First-principles data

| Compound | Symmetry | System | Theory | Result |
|---|---|---|---|---|
| tetragonal Ba₂ZrPbO₆ | I4/m | -0.8% biaxial strain in the (001) plane | DFT (PBEsol) | (001) out-of-plane strain 0.580 % |
| tetragonal Na₄SrTe₂F₂ | P4/mmm | - | PBE+D3(BJ) | average electron effective mass 0.37 mₑ |
| FeNbSe4 | Cm | - | PBE+D3(BJ) | a-axis length 12.65 angstrom; lattice constant b 3.376 angstrom; length of lattice vector c 5.571 angstrom; density 6.555 g/cm^3; average nearest-neighbor distance 2.439 angstrom; lattice angle β of the conventional cell 98.44 deg |
| trigonal In₂GaAs₃ | P3m1 | - | DFT (PBEsol) | K0 59 GPa |